DFT results

Within LAK on r2SCAN geometries, an O atom (bonded to 3 In and 1 Ga; 2.94 Å from the defect) at an O vacancy holding one H (charge -1; as H on metal; the missing O was bonded to 3 In and 1 Ga; nearest metals In at 2.1 Å, In at 2.2 Å, Ga at 2.5 Å, In at 2.7 Å and In at 3.6 Å) in non-crystalline In-Ga oxide of metal composition In:Ga = 3:1 (remark: such values missed their lab check; a learned potential made the glass; it may ionize in a larger cell; metals trap two of the electrons, and in HSE06 such forms are almost never as stable as charge +1) is found to have a C_Q(¹⁷O) of 1.97 MHz.
Within DFT-r2SCAN, an O atom (bonded to 4 Zn; 3.22 Å from the defect) at an O vacancy (charge 0; the missing O was bonded to 4 Zn; nearest metals Zn at 1.3 Å, Zn at 1.7 Å, Zn at 1.8 Å, Zn at 2.9 Å and Zn at 3.5 Å) in non-crystalline Ga-Zn oxide of metal composition Ga:Zn = 1:5 (remark: such values missed their lab check; a learned potential made the glass) is found to have a C_Q(¹⁷O) of -1.80 MHz and a η$_Q$ of 0.61.
Within HSE06 on r2SCAN geometries, an O atom (bonded to 2 Ga and 2 Zn; 3.96 Å from the defect) at interstitial H (charge -1; as a hydroxyl; nearest metals Ga at 2.3 Å, Zn at 2.4 Å, Zn at 2.6 Å, Zn at 2.7 Å and Zn at 3.0 Å) in non-crystalline Ga-Zn oxide of metal composition Ga:Zn = 1:2 (remark: such values missed their lab check; a learned potential made the glass; metals trap two of the electrons, and in HSE06 such forms are almost never as stable as charge +1; includes a lasting rearrangement of the glass) is found to have a C_Q(¹⁷O) of 3.22 MHz.
An O atom (bonded to 2 Ga and 1 Zn; to 2 Ga and 2 Zn without the defect; 2.29 Å from the defect) at an O vacancy (charge +2; the missing O was bonded to 2 Ga and 2 Zn; nearest metals Ga at 2.2 Å, Zn at 2.4 Å, Zn at 2.5 Å, Ga at 2.6 Å and Ga at 3.2 Å) in non-crystalline Ga-Zn oxide of metal composition Ga:Zn = 1:1 was studied in DFT-r2SCAN (remark: such values missed their lab check; a learned potential made the glass), where its C_Q(¹⁷O) equals 5.21 MHz and its η$_Q$ equals 0.37.
An O atom (bonded to 1 In and 2 Ga; 3.26 Å from the defect) at interstitial H (charge -1; as a hydroxyl; nearest metals Ga at 2.6 Å, In at 2.7 Å, Ga at 2.8 Å, Ga at 2.9 Å and Ga at 3.2 Å) in non-crystalline In-Ga oxide of metal composition In:Ga = 1:5 was studied in LAK on r2SCAN geometries (remark: such values missed their lab check; a learned potential made the glass; metals trap two of the electrons, and in HSE06 such forms are almost never as stable as charge +1; includes a lasting rearrangement of the glass), where its C_Q(¹⁷O) equals 3.39 MHz.
An O atom (bonded to 2 Ga and 1 Zn; 3.42 Å from the defect) at interstitial H (charge -1; as a hydroxyl; nearest metals Ga at 2.4 Å, Ga at 2.4 Å, Ga at 2.7 Å, Zn at 2.8 Å and Ga at 3.1 Å) in non-crystalline Ga-Zn oxide of metal composition Ga:Zn = 2:1 was studied in LAK on r2SCAN geometries (remark: such values missed their lab check; a learned potential made the glass; metals trap two of the electrons; includes a lasting rearrangement of the glass), where its C_Q(¹⁷O) equals 3.91 MHz.
Within DFT-r2SCAN, an O atom (bonded to 3 In; 2.92 Å from the defect) at interstitial H (charge -1; as a hydroxyl; nearest metals Ga at 2.5 Å, In at 2.7 Å, In at 2.9 Å, In at 2.9 Å and In at 2.9 Å) in In-Ga-Zn oxide (amorphous, 10:1:1 metal atomic ratio) (remark: such values missed their lab check; a learned potential made the glass; metals trap two of the electrons, and in HSE06 such forms are almost never as stable as charge +1) is found to have a C_Q(¹⁷O) of 3.80 MHz and a η$_Q$ of 0.17.
Within DFT-r2SCAN, an O atom (bonded to 2 In and 1 Ga; to 2 In and 2 Ga without the defect; 3.78 Å from the defect) at interstitial H (charge -1; as H on metal; nearest metals In at 1.8 Å, In at 3.0 Å, Ga at 3.1 Å, Ga at 3.2 Å and Ga at 3.2 Å) in In-Ga-Zn oxide (amorphous, 1:4:1 metal atomic ratio) (remark: such values missed their lab check; a learned potential made the glass; usually not the lowest form at this charge; includes a lasting rearrangement of the glass; the sign means little, as η is near 1) is found to have a C_Q(¹⁷O) of -2.80 MHz and a η$_Q$ of 0.96.
An O atom (bonded to 3 Ga; 3.60 Å from the defect) at interstitial H (charge +1; as a hydroxyl; nearest metals Ga at 2.4 Å, Zn at 2.5 Å, Zn at 2.5 Å, Ga at 2.6 Å and Ga at 2.8 Å) in non-crystalline Ga-Zn oxide of metal composition Ga:Zn = 5:1 was studied in HSE06 on r2SCAN geometries (remark: such values missed their lab check; a learned potential made the glass), where its C_Q(¹⁷O) equals 5.27 MHz.
Within LAK on r2SCAN geometries, an O atom (bonded to 3 In and 1 Zn; 3.73 Å from the defect) at interstitial H (charge +1; as a hydroxyl; nearest metals Ga at 2.6 Å, In at 2.6 Å, In at 2.8 Å, In at 3.0 Å and In at 3.3 Å) in In-Ga-Zn oxide (amorphous, 4:1:1 metal atomic ratio) (remark: such values missed their lab check; a learned potential made the glass; the structure isn't a minimum in HSE06; includes a lasting rearrangement of the glass) is found to have a C_Q(¹⁷O) of -2.36 MHz.
An O atom (bonded to 2 In and 2 Zn; 2.74 Å from the defect) at an O vacancy with one H 3.4 Å away (charge -1; as H on metal; the missing O was bonded to 2 In, 1 Ga and 1 Zn; the metals nearest to the vacant site are In at 1.9 Å, In at 1.9 Å, In at 2.5 Å, Zn at 2.5 Å and Ga at 3.3 Å) in In-Ga-Zn oxide (amorphous, 3:1:1 metal atomic ratio) was studied in HSE06 on r2SCAN geometries (remark: such values missed their lab check; a learned potential made the glass; metals trap two of the electrons, and in HSE06 such forms are almost never as stable as charge +1), where its C_Q(¹⁷O) equals 2.41 MHz.
Within DFT-r2SCAN, an O atom (bonded to 4 Zn; 3.23 Å from the defect) at interstitial H (charge +1; as a hydroxyl; nearest metals Zn at 2.2 Å, Zn at 2.3 Å, Zn at 2.5 Å, Zn at 2.8 Å and Zn at 2.9 Å) in non-crystalline In-Zn oxide of metal composition In:Zn = 1:5 (remark: such values missed their lab check; a learned potential made the glass) is found to have a C_Q(¹⁷O) of -1.68 MHz and a η$_Q$ of 0.86.
An O atom (bonded to 2 In and 1 Ga; 2.69 Å from the defect) at an O vacancy holding one H (charge +1; as H on metal; the missing O was bonded to 2 In and 2 Zn; nearest metals Zn at 1.7 Å, In at 2.2 Å, In at 2.5 Å, Zn at 2.7 Å and Ga at 3.2 Å) in In-Ga-Zn oxide (amorphous, 1:1:2 metal atomic ratio) was studied in LAK on r2SCAN geometries (remark: such values missed their lab check; a learned potential made the glass), where its C_Q(¹⁷O) equals 4.45 MHz.
An O atom (bonded to 3 In at 2.14 to 2.15 Å) in amorphous In$_2$O$_3$ (a-In$_2$O$_3$) (defect-free, quenched sample 7) was studied in DFT-r2SCAN (remark: such values missed their lab check; a learned potential made the glass; the sign means little, as η is near 1), where its C_Q(¹⁷O) equals 3.42 MHz and its η$_Q$ equals 0.91.
Within HSE06 on r2SCAN geometries, an O atom (bonded to 1 In and 3 Zn at 1.95 to 2.20 Å) in In-Ga-Zn oxide (amorphous, 2:1:2 metal atomic ratio) (defect-free, quenched sample 7) (remark: such values missed their lab check; a learned potential made the glass; the sign means little, as η is near 1) is found to have a C_Q(¹⁷O) of -2.70 MHz.
An O atom (bonded to 2 In and 2 Ga at 1.88 to 2.36 Å) in non-crystalline In-Ga oxide of metal composition In:Ga = 1:1 (defect-free, quenched sample 6) was studied in HSE06 on r2SCAN geometries (remark: such values missed their lab check; a learned potential made the glass), where its C_Q(¹⁷O) equals 3.06 MHz.
An O atom (bonded to 1 In and 2 Ga; 2.49 Å from the defect) at interstitial H (charge -1; as a hydroxyl; nearest metals Ga at 2.5 Å, Ga at 2.6 Å, In at 2.7 Å, In at 3.2 Å and Ga at 3.2 Å) in non-crystalline In-Ga oxide of metal composition In:Ga = 1:2 was studied in DFT-r2SCAN (remark: such values missed their lab check; a learned potential made the glass; metals trap two of the electrons, and in HSE06 such forms are almost never as stable as charge +1), where its C_Q(¹⁷O) equals 5.08 MHz and its η$_Q$ equals 0.34.
An O atom (bonded to 3 Ga; 3.89 Å from the defect) at interstitial H (charge +1; as a hydroxyl; nearest metals Ga at 2.4 Å, Ga at 2.5 Å, Ga at 2.5 Å, Ga at 2.6 Å and Ga at 3.0 Å) in amorphous Ga$_2$O$_3$ (a-Ga$_2$O$_3$) was studied in HSE06 on r2SCAN geometries (remark: such values missed their lab check; a learned potential made the glass), where its C_Q(¹⁷O) equals 7.25 MHz.
An O atom (bonded to 1 In and 2 Ga; 3.55 Å from the defect) at interstitial H (charge +1; as a hydroxyl; nearest metals Ga at 2.4 Å, Ga at 2.5 Å, Ga at 3.2 Å, Ga at 3.2 Å and In at 3.5 Å) in In-Ga-Zn oxide (amorphous, 2:3:1 metal atomic ratio) was studied in HSE06 on r2SCAN geometries (remark: such values missed their lab check; a learned potential made the glass; includes a lasting rearrangement of the glass), where its C_Q(¹⁷O) equals 5.55 MHz.
An O atom (bonded to 2 In and 1 Zn; to 3 In and 1 Zn without the defect; 2.40 Å from the defect) at interstitial H (charge -1; as a hydroxyl; nearest metals In at 2.6 Å, In at 2.7 Å, In at 3.2 Å, In at 3.2 Å and In at 3.4 Å) in amorphous In-Zn oxide (In:Zn = 1:1) was studied in LAK on r2SCAN geometries (remark: such values missed their lab check; a learned potential made the glass; it may ionize in a larger cell; metals trap two of the electrons, and in HSE06 such forms are almost never as stable as charge +1), where its C_Q(¹⁷O) equals 3.09 MHz.
Within LAK on r2SCAN geometries, an O atom (bonded to 4 In; 3.29 Å from the defect) at an O vacancy (charge +2; the missing O was bonded to 1 In and 2 Ga; nearest metals Ga at 2.1 Å, Ga at 2.2 Å, In at 2.3 Å, Ga at 3.2 Å and In at 3.5 Å) in non-crystalline In-Ga oxide of metal composition In:Ga = 2:1 (remark: such values missed their lab check; a learned potential made the glass) is found to have a C_Q(¹⁷O) of 1.60 MHz.
An O atom (bonded to 3 In and 1 Zn; to 4 In and 1 Zn without the defect; 2.65 Å from the defect) at interstitial H (charge -1; as a hydroxyl; nearest metals Zn at 2.3 Å, In at 2.5 Å, In at 2.7 Å, In at 2.8 Å and In at 2.9 Å) in non-crystalline In-Zn oxide of metal composition In:Zn = 2:1 was studied in HSE06 on r2SCAN geometries (remark: such values missed their lab check; a learned potential made the glass; it may ionize in a larger cell; metals trap two of the electrons, and in HSE06 such forms are almost never as stable as charge +1), where its C_Q(¹⁷O) equals -2.24 MHz.
An O atom (bonded to 3 In and 1 Zn; 2.76 Å from the defect) at an O vacancy (charge +2; the missing O was bonded to 3 In; nearest metals In at 2.2 Å, In at 2.4 Å, In at 2.7 Å, Zn at 2.9 Å and In at 3.4 Å) in amorphous In-Zn oxide (In:Zn = 5:1) was studied in LAK on r2SCAN geometries (remark: such values missed their lab check; a learned potential made the glass), where its C_Q(¹⁷O) equals 2.65 MHz.
An O atom (bonded to 2 In, 1 Ga and 1 Zn; 2.90 Å from the defect) at an O vacancy holding two H (charge 0; as two H on metals; the missing O was bonded to 1 In, 2 Ga and 1 Zn; nearest metals Ga at 1.7 Å, Zn at 1.8 Å, In at 2.2 Å, Ga at 3.1 Å and In at 3.7 Å) in In-Ga-Zn oxide (amorphous, 2:1:1 metal atomic ratio) was studied in DFT-r2SCAN (remark: such values missed their lab check; a learned potential made the glass), where its C_Q(¹⁷O) equals 2.13 MHz and its η$_Q$ equals 0.82.